DFT results

HSE06 hybrid DFT gives migration of the N(O)–V(O) pair in zinc monoxide (path: the lowest for long-range travel within one plane, charge +1) (remark: a rival form or path lies close; not checked against measurements) a migration volume (positive if pressure raises the barrier) of 0.7 Å³, a slope of the migration barrier with tensile biaxial strain in the (001) plane of -11 meV/% and a slope of the migration barrier with tensile strain under uniaxial stress along [100] of -3 meV/%.
DFT (PBEsol) gives Au interstitial migration in 4H-carborundum (path: the lowest for long-range travel within one plane, charge -1) (remark: a rival form or path lies close; not checked against measurements) a migration volume (positive if pressure raises the barrier) of 3.7 Å³, a slope of the migration barrier with tensile biaxial strain in the (001) plane of -88 meV/%, a slope of the migration barrier with tensile strain under uniaxial stress along [100] (minimum over orientations) of -135 meV/% and a slope of the migration barrier with tensile strain under uniaxial stress along [100] (maximum over orientations) of 104 meV/%.
DD-r2SCAN gives As interstitial migration in gallium mononitride (path: the lowest for long-range travel within one plane, charge +3) (remark: a rival form or path lies close; not checked against measurements) a migration volume (positive if pressure raises the barrier) of 0.4 Å³, a slope of the migration barrier with tensile biaxial strain in the (001) plane of -212 meV/%, a slope of the migration barrier with tensile strain under uniaxial stress along [100] (minimum over orientations) of -138 meV/% and a slope of the migration barrier with tensile strain under uniaxial stress along [100] (maximum over orientations) of -29 meV/%.
HSE06 hybrid DFT predicts that migration of the As(Si)–V(Si) pair in elemental silicon (path: the lowest for long-range travel, charge -1) (remark: a change of spin could lower the barrier; the same calculation in r2SCAN missed its lab check) has a migration volume (positive if pressure raises the barrier) of -11.0 Å³, a slope of the migration barrier with tensile biaxial strain in the (001) plane (minimum over orientations) of 61 meV/%, a slope of the migration barrier with tensile biaxial strain in the (001) plane (maximum over orientations) of 105 meV/%, a slope of the migration barrier with tensile strain under uniaxial stress along [110] (minimum over orientations) of -38 meV/% and a slope of the migration barrier with tensile strain under uniaxial stress along [110] (maximum over orientations) of 96 meV/%.